{"formula": "monoclinic Ga2O3", "case": "Zr_Ga–Be_Ga center, charge +1, spin 1/2, on the Ga site with 4 O at a mean 1.84 Å and the Ga site with 6 O at a mean 2.00 Å, about C1 symmetry, nucleus: Zr with 6 O at 2.02 to 2.16 Å, part of the defect, 4.69 Å from the atom with the most spin", "xc": "r²SCAN on HSE06 geometries", "remark": "the isotropic part lacks core polarization; in a test radical the isotropic part was over 25% off the all-electron value", "axial hyperfine parameter b of ⁹¹Zr (defined by A∥ = a + 2b) [MHz]": -0.07}
{"formula": "amorphous In-Ga-Zn-O (In:Ga:Zn = 5:1:6)", "case": "O atom (bonded to 2 In and 2 Zn; 3.63 Å from the defect) at an O vacancy holding one H (charge +1; as H on metal; the missing O was bonded to 3 In and 1 Zn; nearest metals Zn at 2.0 Å, In at 2.3 Å, In at 2.4 Å, In at 2.8 Å and In at 2.8 Å)", "xc": "DFT (r2SCAN)", "remark": "not checked against measurements; a learned potential made the glass; without the cell's charged background, about 0.2 eV higher per unit of positive charge; with the core hole its sign may differ", "O 1s BE shift (initial state only) vs. mean O BE of the defect-free film [eV]": -0.27, "initial-state O 1s core-level binding energy shift relative to the same atom in the defect-free structure [eV]": 0.01}
{"formula": "pristine monoclinic WO3(001) slab after swapping 1.8 O atoms per nm² for 2 F atoms each", "case": "1.08 nm² cell", "xc": "HSE06//r²SCAN+rVV10", "E_v of the slab's upper half relative to E_vac [eV]": -9.75, "conduction band minimum of the slab's upper half relative to vacuum [eV]": -6.82}
{"formula": "α-quartz SiO2", "sg": "P3221", "case": "Ir_Si, charge -2, spin 1/2, about C1 symmetry, nucleus: O with 1 Si at 1.58 Å and 1 Ir at 2.03 Å, 2.03 Å from the atom with the most spin", "xc": "r²SCAN on HSE06 geometries", "remark": "the sign means little, as η is near 1", "quadrupolar coupling constant χ of oxygen-17 [MHz]": 3.50}